DFT results

LuRhH6 (R-3m) by LDA → softest optical mode frequency at q = 0 (negative if unstable) 60.87 cm⁻¹
Fe3Ge (Fm-3m), -1.2% uniaxial strain along [111] by MACE-MPA-0 (machine-learned potential) → softest optical mode frequency at q = 0 (negative if unstable) 193.3 cm⁻¹
HgZn5S6 (C222) by PBEsol → bulk modulus B 75 GPa
Hg4ZnSSe4 (R3m) by SCAN+rVV10 (remark: doubtful: it includes the strain energy of another functional's geometry) → formation enthalpy -0.3 eV per atom